Calculated properties

formula & symmetry & case & functional & result \\
\hline
orthorhombic Sr2Si (010) & - & thickness t = 5.2 Å & DFT (PBE) & surface formation energy 0.40 J/m^2 \\
2H-NbS2 & P63/mmc & sheet, 1 layer & PBE+D3(BJ) & formation energy -1.06 eV atom⁻¹ \\